Calculated properties

rhombohedral Cu3P2O8 in R3, Si at the P position (site 2 of 2), 1 out of 4 by r²SCAN (remark: not the ground state) → total spin moment per cell 5 μB, largest local spin magnetic moment μ_spin 0.673 μB
trigonal Cs2MgCrH6 in P-3m1, neutral vacant Cs site, supercell of 30 atoms by TASK → total spin moment per cell 6.999 μB, largest local spin magnetic moment μ_spin 2.522 μB
trigonal CsCu3S2 in P-3m1, Cl at the S position, 1 out of 12 by AM05 → total spin moment per cell 0.999 μB, largest local spin magnetic moment μ_spin 0.117 μB
tetragonal ZrGeO4 in I4_1/a, Mn at the Ge position, doped with 25% manganese by SCAN+rVV10 → total spin moment per cell 3 μB, largest local spin magnetic moment μ_spin 2.614 μB